Simulation summary

1. melt-quenched amorphous InGaZnO₄ (quench rate 3 K/ps), O atom (bonded to 1 Ga and 2 Zn; 3.61 Å from the defect) at an O vacancy (charge 0; the missing O was bonded to 3 In and 1 Zn; nearest metals In at 1.4 Å, In at 2.0 Å, In at 2.7 Å, Zn at 2.7 Å and Ga at 3.1 Å): LAK on r²SCAN geometries (remark: such values missed their lab check; a learned potential made the glass; it may ionize in a larger cell) ¹⁷O C_Q 4.46 MHz